Crystal & Space group & Case & Functional & Remark & Result \\
\hline
Cu & Fm$\bar{3}$m, No. 225 & freestanding 1.24-nm-thick (111)-oriented thin film, 6 atomic layers thick, top surface covered by an ordered oxygen overlayer at 9 atoms nm⁻² & PBEsol on rescaled r2SCAN geometries & not checked against measurements & [E(slab + n O) − E(slab) − (n/2) E(O$_{2}$)]/n without ZPE -1.14 eV \\
am-Ga$_{2}$O$_{3}$ & - & O atom (bonded to 3 Ga; 2.65 Å from the defect) at an O vacancy (charge 0; the missing O was bonded to 3 Ga; nearest metals Ga at 1.5 Å, Ga at 1.6 Å, Ga at 2.5 Å, Ga at 3.3 Å and Ga at 3.3 Å) & HSE06 on r2SCAN geometries & such values missed their lab check; a learned potential made the glass; the sign means little, as η is near 1 & ¹⁷O quadrupolar coupling constant C_Q -5.02 MHz \\
the reaction SiH(CH3)3* → SiH(CH3)2* + CH3* on Ru(0001) precovered with 11.8 Si per nm² & - & 1.02 nm² cell & RPBE//rev-vdW-DF2 & the barrier may be too high, as the path starts above the reactants' lowest state; counts from the reactant's rearranged layer; the top may be too high, as its layer is in a higher form than the reactant's & E$_{TS}$ relative to the gas-phase reactant 1.86 eV \\
the gas-phase dissociative electron attachment e⁻ + CuCp(OH2) → Cu(OH2)⁻ (as loosely held pieces) + Cp & - & - & B2GP-PLYP-D3(BJ)//ωB97X-D3(BJ) & not checked against measurements & 0 K thermochemical limit for the reaction 1.75 eV \\
Ta(NH$_{3}$)I adsorbed on (10$\bar{1}$1)-oriented ε-TaN terminated by nitrogen atoms & - & - & rev-vdW-DF2 & this method missed its lab check & reaction energy to form it from solid tantalum and gaseous HI, NH$_{3}$ and H$_{2}$ -2.76 eV \\
a-InGaZnO$_{4}$ functionalized with OH at 6.9 groups/nm² & - & C atom (bonded to 3 H and C; one of 3 alike) of intact adsorbed AlEt3, at a coverage of 0.86/nm² & PBEsol ΔSCF on r2SCAN+rVV10 geometries & its lab check passed, but had no case like this; one small patch, and a learned potential made the glass; the surface is metastable, as it has a lower form; at best metastable, as a reacted form is lower & binding energy E$_{b}$ of the carbon 1s level with respect to the vacuum level of the surface without adsorbates (calibrated to one measured line) 289.01 eV \\
gaseous Re(NH2) & - & name: amidorhenium & ωB97X-D3(BJ) & - & distance between Re and N 1.915 Å \\
gas-phase reaction HfCpCl3 + Si(OOH)(OSiH3)3 → Hf(OOSi(OSiH3)3)Cl3 + CpH & - & second reactant: a molecular model of a hydroperoxide; surface modeled: silica & transition-state theory with Eckart tunneling on ωB97M-V//ωB97X-D3(BJ) & not checked against measurements; another of the model's groups binds in the highest saddle, which may lie too low; part of the path wasn't followed, so the barrier may be higher & base-10 logarithm of the high-pressure-limit probability of reaction per collision at 100 °C -14.9; base-10 logarithm of the high-pressure-limit probability of reaction per collision at 200 °C -13.6; base-10 logarithm of the high-pressure-limit probability of reaction per collision at 300 °C -12.7; base-10 logarithm of the high-pressure-limit probability of reaction per collision at 400 °C -12.1 \\
intermetallic SrPd$_{5}$ & P6/mmm, No. 191 & - & DFT-PBEsol & not checked against measurements & specific Sharvin conductance, (0001) plane 0.873 ×10¹⁵ S/m²; specific Sharvin conductance, (10$\bar{1}$0) plane 0.615 ×10¹⁵ S/m²; specific Sharvin conductance, (11$\bar{2}$0) plane 0.627 ×10¹⁵ S/m²; specific Sharvin conductance, (10$\bar{1}$1) plane 0.844 ×10¹⁵ S/m²; average Sharvin conductance per unit area over all plane orientations 0.764 ×10¹⁵ S/m² \\
CH$_{2}$-bridged OSG (SiCOH) with CH$_{2}$ at 25% of the bridging sites (modeled as Si$_{32}$C$_{16}$O$_{48}$H$_{32}$) & - & one NH3 molecule, at the TS, bottleneck of one cell, d(center–nearest atom) = 1.67 Å in the unperturbed host, guest–host d$_{min}$ = 2.08 Å for H···O & r2SCAN+rVV10 & the glass is a bond-switching model & harmonic vibrational frequency of the guest's highest mode with the glass atoms frozen 3620 1/cm; 2nd highest harmonic frequency of the guest (host atoms fixed) 3540 1/cm; harmonic vibrational frequency of the guest's 3rd highest mode with the glass atoms frozen 3450 1/cm; 4th highest harmonic vibrational wavenumber of the guest in the rigid glass 1660 1/cm; 5th highest harmonic vibrational wavenumber of the guest in the rigid glass 1640 1/cm; 6th highest harmonic vibrational wavenumber of the guest in the rigid glass 1130 1/cm \\
gas-phase reaction ScCp2(CF3) → ScCp2 + CF3 & - & - & CCSD(T)//PBE0-D3(BJ) & not checked against measurements & bond dissociation enthalpy (BDE) at 298 K 341.2 kJ mol⁻¹ \\
P6₃mc phase of ZnO with 1.39% of its zinc atoms replaced by silicon (5.9×10²⁰ cm⁻³) & - & periodic impurity array (q = 0), undoped r2SCAN latt. params., site sym. 3m & DFT-r2SCAN & not checked against measurements & avg. NN bond length at the Si atom 1.662 Å; min. NN distance of Si 1.662 Å; largest distance from Si to a nearest neighbor 1.663 Å; magnitude of the Si off-centring from the lattice site 0.01 Å; average bond length of the replaced host atom before doping 1.973 Å \\
O-site N dopant in amorphous InGaZnO (In/Ga/Zn = 5/1/6) & - & O site, host d(O–In) = 1.99, 2.19, 2.20, 2.24 Å, E$_{F}$ = E$_{CBM}$, μ = ½E(N$_{2}$) and ½E(O$_{2}$) & HISS & a learned potential made the glass; not checked against measurements, and a related check on crystals missed; a single hole may be bound too weakly; one site in one model & defect formation energy, q = 0 5.07 eV \\
O-site F dopant in amorphous InGaZnO (In/Ga/Zn = 3/2/1) & - & O site, original bond lengths Ga–O 1.89 Å, Zn–O 1.94 Å, In–O 2.18 and 2.49 Å & DFT-r2SCAN & a learned potential made the glass; not checked against measurements; one site in one model & reaction energy for filling the oxygen vacancy with ½F$_{2}$ (charge state 0 → +1, Fermi level at the CBM, negative if favorable) -5.06 eV; reaction energy for filling the oxygen vacancy with ½F$_{2}$ (charge state +2 → +1, Fermi level at the CBM, negative if favorable) -4.73 eV \\
(0001) face of beta-Si$_{3}$N$_{4}$ carrying 6.0 NH$_{2}$ sites and 6.0 NH sites per nm² & - & loss peak (mostly the antisymmetric N-H stretch of weakly hydrogen-bonded NH2 bonded to Si) in the infrared difference spectrum (after less before, reacting groups only, field normal to the surface, 20 cm-1 line width) of the step N-H* + SiH2I2 → N-SiH2I* + HI, computational cell 1.5 nm² in area & r2SCAN+rVV10 & such values missed their lab check in r2SCAN+rVV10; the product may have lower forms & harmonic frequency 3601 1/cm \\
hexafluorobutadiene adsorbed on TiN(111), with a full layer of O in the places of the next N, and H on one O in three & - & coverage 1.08 per nm², reacted: split into C4HF5 (with H from the surface, unbound) and HF (with H from the surface, unbound), 1 C-F bond opened & rev-vdW-DF2 & not checked against measurements; an idealized termination; other products may be lower & E$_{ads}$ for reactive adsorption from the gas phase (negative if exothermic) -2.27 eV \\
AlN (aluminum nitride) & P6$_{3}$mc, No. 186 & cleavage along a (10$\bar{1}$0) plane decorated with N interstitials, wurtzite, 1.62 N/nm² (1 per 4 primitive surface cells), charge-neutral cell, cleaved between atomic planes 1.79 Å apart, both surfaces terminated by Al and N & DFT-r2SCAN & - & maximum atomic moment m$_{max}$ in the large-separation limit of rigid cleavage 0.44 μB \\
the gas-phase dissociative ionization e⁻ + MgMe(NH2) → Mg(NH2)⁺ + CH3 + 2 e⁻ & - & - & CCSD(T)//ωB97X-D3(BJ) & not checked against measurements & 0 K thermochemical limit for the reaction 9.83 eV \\
hydrogenated amorphous silicon carbonitride (a-SiCN:H, 21 at.% H, Si$_{46}$N$_{32}$C$_{26}$H$_{28}$ cell) & - & one Kr atom, transition state at the bottleneck of one simulation cell, in a ring of 9 Si, 4 C and 5 N atoms, centered 1.28 Å from the nearest atom of the unperturbed glass, shortest contact Kr–H 2.17 Å & r2SCAN+rVV10 & the glass is a bond-switching model & harmonic vibrational frequency of the guest's highest mode with the glass atoms frozen 200 1/cm; 2nd highest harmonic frequency of the guest (host atoms fixed) 150 1/cm \\
rock salt Al0.75Sc0.25N with compensating vacancies on 4.17% of the cation sites and compensating vacancies on 4.17% of the N sites & - & cell and ions relaxed to zero stress, single Al$_{34}$Sc$_{12}$N$_{46}$ SQS cell & DFT (LDA) & - & unit-cell edge length a 4.150 Å \\
PO* → O* + P* on Si-terminated CoSi$_{2}$(111) & - & - & r2SCAN+rVV10//rev-vdW-DF2 & the same calculation in rev-vdW-DF2 missed its lab check & activation energy from the adsorbed reactant 0.91 eV \\
rearranged variant of OH/a-SiO$_{2}$ after 4.1 F-for-OH substitutions per nm² & - & removal of one surface atom as SiF4(g), periodic surface cell, 1.45 nm² in area & HSE06//r2SCAN+rVV10 & not checked against measurements; a rebuilt layer, which a real surface needn't reach; an upper bound; one patch of a glass that a learned potential made & ΔE$_{rem}$ (minimum over sites found, any ligands supplied by the surface) 8.32 eV \\
monoclinic HfO2 & P21/c & interstitial N, net spin 1 μB at charge 0 and 0 μB at charge -1 & DFT-HSE06 & the host also self-traps holes; such values missed their lab check & 0 K emission peak width (FWHM) for capture of a VBM hole by the -1 charge state 0.54 eV \\
amorphous In-Zn oxide (In:Zn = 1:3) & - & O atom (of a hydroxyl; neighbours Zn at 2.05 Å (which has 4 O), In at 2.21 Å (6 O), Zn at 2.25 Å (5 O); H at 0.989 Å; 0.99 Å from the defect) at interstitial H (charge -1; as a hydroxyl; nearest metals Zn at 2.0 Å, Zn at 2.2 Å, Zn at 2.6 Å, In at 2.6 Å and Zn at 2.7 Å) & HSE06 on r2SCAN geometries & such values missed their lab check; a learned potential made the glass; it may ionize in a larger cell; metals trap two of the electrons, and in HSE06 such forms are almost never as stable as charge +1 & ¹⁷O quadrupolar coupling constant C_Q -4.41 MHz; η$_{Q}$ 0.30 \\